First-principles data

the (11-22)[1-100] symmetric tilt grain boundary in hcp Ru; GGA-PBEsol (remark: not checked against measurements); work of separation of the interface: 6.47 J m⁻²
ferroelectric orthorhombic O₂Zr, substitutional Si impurity at the Zr site; r2SCAN with HSE06 band edges (remark: a charge may not be stable; the host's gap may be too narrow); E(−/2−) - E_VBM: 4.93 eV; E_CBM - E(−/2−): 0.57 eV
the reaction SiH2I2* → SiHI2* + H* on Si-terminated tetragonal MoSi2(112) precovered with 16.9 Si per nm², 1.24 nm² cell; r2SCAN+rVV10//rev-vdW-DF2 (remark: the same calculation in rev-vdW-DF2 missed its lab check on clean surfaces' barriers; the layer has a lower arrangement that the search missed; the surface itself rearranges; counts from the reactant's rearranged layer; a lower path, on which other bonds change too, may exist); apparent activation energy relative to the gas-phase reactant: -0.31 eV
AlMe2Cl adsorbed on bare monoclinic HfO2(001), coverage 0.95 per nm², intact; rev-vdW-DF2//r2SCAN+rVV10 (remark: not checked against measurements; counts from the monomer, though the vapour can be largely dimers; the surface is metastable, as it has a lower form; a bond of the surface opens); energy of adsorption, negative when adsorption is favorable: -2.90 eV
(101) surface of α-cristobalite SiO₂ with a single-silanol density of 4.9 nm⁻², ordered monolayer of the silanetriol C11H26O4Si (O-H* + R-Si(OH)3 → O-Si(OH)2R* + H2O, R = 11-hydroxyundecyl); optB88-vdW on rev-vdW-DF2 geometries (remark: not checked against measurements; the silanes aren't cross-linked; a small difference, which magnifies errors); energy change per molecule added on taking the packing density from 2.45 to 4.90 per nm² (negative if energy is released): -2.2 eV
gaseous ZnCl2(PH3)⁺, doublet, in loosely held pieces, cation of: dichloro(phosphine)zinc; ωB97X-D3(BJ) (remark: DFT may falsely share the charge between the ion's pieces); closest Zn-Cl distance: 2.055 Å; distance between Zn and P: 4.027 Å
HfZrO₄ (hafnium zirconium oxide) (space group Pc), H interstitial paired with a substitutional Ta impurity at the Hf site, polar orthorhombic phase, Hf and Zr in alternate (001) planes, charge 0, C1 symmetry, atom: the defect's H, with 1 Ta, 5 O and 1 Zr as neighbours; r²SCAN; maximum eigenvalue of the atom's 3×3 on-site Hessian block (all other atoms frozen): 11.6 eV/Å²; on-site force constant along the intermediate principal axis (all other atoms fixed): 5.65 eV/Å²; smallest eigenvalue of the on-site force-constant matrix with all other atoms held fixed: 5.01 eV/Å²; harmonic ZPE(H) − ZPE(D): 75 meV
InP (space group F-43m), antiphase boundary on (110), after sliding sideways from the ideal structure, under 2% tensile biaxial strain in the plane; HSE06 on r2SCAN geometries (remark: not checked against measurements); fault energy per unit area: 437 mJ/m²
isolated neutral As–Ta diatomic system, lowest potential curve found, separated-atom asymptote set to zero; scalar-relativistic CCSD(T) (remark: not checked against measurements; lacks spin-orbit coupling, which matters here); pair interaction energy at an interatomic distance of 1.6 Å: 10.47 eV; pair interaction energy at an interatomic distance of 1.8 Å: 1.078 eV; pair interaction energy at an interatomic distance of 2 Å: -2.629 eV; pair interaction energy at an interatomic distance of 2.2 Å: -3.552 eV
zinc-blende GeSi (space group F-43m), interstitial Mn; r²SCAN; nearest-neighbor Mn-Si distance (charge state +2): 2.47 Å; nearest-neighbor Mn-Si distance (charge state +1): 2.41 Å
amorphous multicomponent oxide with In, Ga and Zn cations in a mole ratio of 1:3:2, O atom (bonded to 1 In and 3 Zn; 3.32 Å from the defect) at an O vacancy holding one H (charge +1; as H on metal; the missing O was bonded to 2 In, 1 Ga and 1 Zn; nearest metals Ga at 1.7 Å, In at 2.1 Å, In at 2.6 Å, Zn at 2.6 Å and Ga at 3.7 Å); r²SCAN (remark: such values missed their lab check; a learned potential made the glass); ¹⁷O C_Q: -2.78 MHz; quadrupolar asymmetry parameter η_Q: 0.45
isolated neutral Al–Pt diatomic system, vs. E_cm, classical scattering on the repulsive part of V(r), lowest state found; scalar-relativistic r2SCAN (remark: not checked against measurements); MTCS at 100 eV: 3.87 Å²; MTCS at 300 eV: 2.41 Å²; MTCS at 1000 eV: 1.26 Å²; MTCS at 3000 eV: 0.637 Å²
a-GaZnO (Ga:Zn = 2:1), O atom (neighbours Ga at 1.83 Å (which has 5 O), Zn at 1.83 Å (4 O), Ga at 1.85 Å (4 O); 2.98 Å from the defect) at an O vacancy holding one H (charge +1; as H on metal; the missing O was bonded to 3 Ga; nearest metals Ga at 1.9 Å, Ga at 2.4 Å, Ga at 2.6 Å, Ga at 3.0 Å and Zn at 3.3 Å); r²SCAN (remark: not checked against measurements; a learned potential made the glass; includes a lasting rearrangement of the glass; without the cell's charged background, about 0.2 eV higher per unit of positive charge; with the core hole its sign may differ); initial-state contribution to the O 1s binding energy shift from the average over O atoms in the defect-free film: -0.81 eV; initial-state O 1s core-level binding energy shift relative to the same atom in the defect-free structure: -0.41 eV
Cr on W's site in free-standing monolayer 2H-WSe2; rev-vdW-DF2 (remark: its spin or shape changed in this method; not checked against measurements); neutral-defect formation energy versus bcc Cr and bcc W: 0.35 eV
gas-phase dissociation SiF(OMe)2 → SiF(OMe) + OCH3; CCSD(T)//ωB97X-D3(BJ) (remark: not checked against measurements); D_0: 2.83 eV
Cp2Ru on a clean Ni(111) surface, non-dissociative adsorption, θ = 1.20 nm⁻²; rev-vdW-DF2 (remark: the same calculation in r2SCAN+rVV10 missed its lab check; at best metastable, as a reacted form is lower in r2SCAN+rVV10); energy of adsorption, negative when adsorption is favorable: -0.68 eV
reaction of CH₃C(O)OOH with GeHF(GeH₃)₂ in water to give CH₃COOH and GeF(OH)(GeH₃)₂, 1 M undissociated species in pure water, implicit solvent only; r2SCAN-D4/SMD//B3LYP-D4 (remark: checked against only a few measurements); G(products) − G(reactants) at 25 °C: -367.6 kJ/mol
potassium interstitial in amorphous Si₃N₄, net charge +1, mean of the cells; r²SCAN (remark: a learned potential made the glass; the guest binds to a flaw of the glass in some cells); Bader atomic charge of K at the migration starting point: 0.80 e; total magnetic moment in the initial state of migration: 0 μB; nearest-neighbor distance of K in the initial state of migration: 2.56 Å; deformation energy of the glass, initial site of the hop: 0.33 eV
amorphous multicomponent oxide with In, Ga and Zn cations in a mole ratio of 5:1:3, O atom (bonded to 1 In and 2 Ga; 3.19 Å from the defect) at interstitial H (charge +1; as a hydroxyl; nearest metals In at 2.3 Å, In at 2.5 Å, In at 2.6 Å, Ga at 2.6 Å and In at 3.2 Å); r²SCAN (remark: not checked against measurements; a learned potential made the glass; without the cell's charged background, about 0.2 eV higher per unit of positive charge; with the core hole its sign may differ); initial-state contribution to the O 1s binding energy shift from the average over O atoms in the defect-free film: 0.41 eV; initial-state O 1s core-level binding energy shift relative to the same atom in the defect-free structure: 0.04 eV
the aqueous cleavage of the Ge-H bond of GeH(SiH3)(OH)-H (a cluster model of SiGe) by HF2⁻, 3 further explicit waters, etchant at 1 mol/L, associative path; ωB97M-V/SMD//B3LYP-D4 (remark: this method missed its lab check; ωB97M-V's barriers for Ge and SiGe are far above those from measured etch rates); gas-phase electronic contribution to the activation free energy at 25 °C: 3.0 kJ/mol; solvation part of ΔG_act (continuum model, T = 25 °C): 54.1 kJ/mol; vibrational zero-point term in the activation Gibbs energy at T = 25 °C: 5.4 kJ/mol; thermal enthalpy correction to ΔG‡ (excluding ZPE) at 25 °C: -0.2 kJ/mol; −TΔ‡S (25 °C): 53.0 kJ/mol
amorphous Al₂O₃ with 7.2 OH per 100 Å² of surface, reaction [C2H3O2]* + Mo(CO)6 → [C2H3O2]Mo(CO)5* + CO at a full inhibitor layer of acetic acid (bound by AcOH + OH* → C2H3O2* + H2O; 5.4 per nm²), less one molecule per cell,, at a gas pressure of 10 Pa, in a 1.11 nm² simulation cell; transition-state theory on ωB97M-V//r2SCAN+rVV10 (remark: not checked against measurements; one patch of a glass that a learned potential made; the reference layer relaxed to a lower form; the slab has a lower form; with estimated vibrations); log10 of the site-normalized net reaction rate in s⁻¹ at 150 °C, with competing channels neglected: -7.4; log10 of the site-normalized net reaction rate in s⁻¹ at 250 °C, with competing channels neglected: -6.1; log10 of the site-normalized net reaction rate in s⁻¹ at 350 °C, with competing channels neglected: -5.1
underdense amorphous InGaZnO₄ of density 5.24 g/cm³, O atom (bonded to 2 In, 1 Ga and 1 Zn; to 1 In, 1 Ga and 1 Zn without the defect; 3.41 Å from the defect) at an O vacancy (charge 0; the missing O was bonded to 2 Ga and 1 Zn; nearest metals Zn at 1.4 Å, Ga at 1.7 Å, Ga at 2.8 Å, Ga at 3.6 Å and In at 3.7 Å); HSE06 on r2SCAN geometries (remark: such values missed their lab check; a learned potential made the glass); ¹⁷O C_Q: 2.12 MHz
reaction FeBr₂(CO)(g) → FeBr(CO)(g) + Br(g); PBE0-D3(BJ)//ωB97X-D3(BJ) (remark: not checked against measurements); D_0: 2.92 eV
amorphous multicomponent oxide with In, Ga and Zn cations in a mole ratio of 2:3:1, In atom (neighbours O at 2.07, 2.10, 2.17, 2.19 and 2.44 Å; nearest metal Ga at 3.13 Å; 2.13 Å from the defect) at an O vacancy (charge +1; the missing O was bonded to 1 In and 2 Ga; nearest metals Ga at 1.8 Å, In at 2.1 Å, Ga at 2.6 Å, Ga at 3.4 Å and Ga at 3.7 Å); LAK on r2SCAN geometries (remark: not checked against measurements; a learned potential made the glass; the isotropic part lacks core polarization; this form is never the stable one in HSE06); isotropic hyperfine parameter a for In-115: 1455 MHz; principal ¹¹⁵In hyperfine coupling constant of least magnitude: 1408 MHz; A_mid(¹¹⁵In) (hyperfine principal value of intermediate magnitude): 1414 MHz; principal value of A(¹¹⁵In) with the largest magnitude: 1544 MHz
a bilayer of α-In2Se3 (fourfold side down) on α-In2Se3 (fourfold side up) sliding from AcBbA BcCaB to AcBbA CaAbC stacking, at -1% biaxial strain, sites lettered from the bottom, anions in capitals; LDA (remark: not checked against measurements; a layer's own planes slip at some shifts, so it may keep its form only by symmetry; a change to the β form may be easier than sliding); interlayer sliding barrier: 19.86 meV per unit cell; areal sliding energy barrier: 1.476 meV Å⁻²
anatase O₂Ti (space group I4₁/amd), substitutional Zn impurity at the Ti site; HSE06 (remark: this charge state isn't settled); nearest-neighbor Zn-O distance (charge state -2): 2.02 Å; Zn displacement from the ideal lattice site, charge state -2: 0.00 Å
GaAs (gallium arsenide), Ga-site vacancy, spin-3/2 defect with charge 0 in a roughly C_3v configuration; r2SCAN on HSE06 geometries; total spin population on the As atoms: 2.60 electrons; total spin population on the Ga atoms: 0.40 electrons
Ir (space group Fm-3m), rhenium on the iridium sublattice at the γ_us configuration for (111) slip by 1/6[11-2]; RPBE on r2SCAN geometries (remark: not checked against measurements); E_seg at the site nearest the fault plane, negative for binding: 0.103 eV; E_seg at the most stable site near the fault, negative for binding: -0.119 eV
borophosphosilicate glass with three B and two P to 14 Si (modelled as Si28B6P4O75), reaction P=O + NH3 → P(NH2)-OH of one molecule with one P=O bond, at one 1.45 Å bond picked as typical, with the attacked P bonded to O at 1.45, O at 1.56, O at 1.56 and O at 1.58 Å, and the double bond's O to 1 P; r2SCAN+rVV10 (remark: barely checked against measurements; the glass is a bond-switching model; probably about 0.2 eV too low, to judge by coupled cluster on molecules); reaction barrier measured from the free molecule and the empty glass: 1.43 eV
boron-doped wurtzite AlN (16.7% of cation sites), (0001) film, -1% biaxial strain, one Al₄₀B₈N₄₈ SQS, single-domain; r²SCAN (remark: not checked against measurements); 31 component of the piezoelectric stress tensor e: -0.48 C/m²; 15 component of the piezoelectric stress tensor e: -0.24 C/m²; piezoelectric stress constant e31,f of a clamped thin film: -0.65 C/m²
ferroelectric LiTaO3 (space group R3c), interstitial Ru; DD-RSH-CAM (remark: a lower state may be missing; a further charge may be stable; the carriers may be the host's own; a charge may not be stable; this method missed its lab check); maximum stable charge state, q_max: 6 e
the aqueous cleavage of the Si-O bond of SiF3-OSi(OH)3 (a cluster model of SiO2) by water (helped by NH4⁺), 3 further explicit waters, etchant at 1 mol/L, an alternative to the lowest path found, associative path; ωB97M-V/C-PCM//B3LYP-D4 (remark: this method missed its lab check); Δ‡G at 25 °C (greatest increase from the reactants or any preceding local minimum): 47.5 kJ/mol